HSE06 on r2SCAN geometries gives a Ga atom (bonded to 4 O; 3.52 Å from the defect) at an O vacancy holding one H (charge -1; as H on metal; the missing O was bonded to 1 In, 1 Ga and 2 Zn; nearest metals Zn at 1.7 Å, Zn at 1.8 Å, Ga at 1.8 Å, In at 2.6 Å and Zn at 3.3 Å) in amorphous InGaZnO4 (cooled at 270 K/ps) (remark: such values missed their lab check; a learned potential made the glass; it may ionize in a larger cell; metals trap two of the electrons, and in HSE06 such forms are almost never as stable as charge +1) a ⁷¹Ga quadrupole coupling constant (C_Q) of 14.2 MHz.